Calculated properties

DFT (LDA) predicts that VRu4Ge3 [I4/mmm] has a net spin moment of 0.10 μ_B/atom.